Computed values

Calculations on Ti_Hf near the a-HfO2/a-SiO2 interface (distance to interface 2 = 0.4 Å, in a-HfO2, O coordination number 7) with HSE06 (remark: one site in one model; the glass itself may hold the carrier; includes a wider rearrangement of the stack; not converged with the cell's size; this method missed its lab check) yield a -1/-3 CTL referenced to the VBM of amorphous HfO2 of 4.67 eV, a trap depth below the conduction band of amorphous HfO2, -1/-3 transition of 0.89 eV, a -1/-3 CTL referenced to the VBM of amorphous SiO2 of 5.14 eV, a trap depth below the conduction band of amorphous SiO2, -1/-3 transition of 2.33 eV, a -3/-4 CTL referenced to the VBM of amorphous HfO2 of 5.20 eV and a trap depth below the conduction band of amorphous HfO2, -3/-4 transition of 0.35 eV.
Calculations on O vacancy in the vicinity of the a-Al2O3/a-HfO2 interface (distance to interface 2 = 4.2 Å, in a-Al2O3, Al coordination number 3) with HSE06 (remark: one site in one model; a metastable level; this method missed its lab check) yield a +1/0 CTL referenced to the VBM of amorphous HfO2 of 3.06 eV, a trap depth below the conduction band of amorphous HfO2, +1/0 transition of 2.50 eV, a +1/0 CTL referenced to the VBM of amorphous Al2O3 of 2.98 eV and a trap depth below the conduction band of amorphous Al2O3, +1/0 transition of 2.46 eV.